Calculated properties

## Na2MnTiS4 [P2/m], element: Mn
r2SCAN+U+V results
average Hubbard interaction ⟨U⟩ by the linear-response (LR) method at the r2SCAN level: 5.42 eV
average metal–ligand intersite Hubbard V from linear response (r2SCAN): 0.39 eV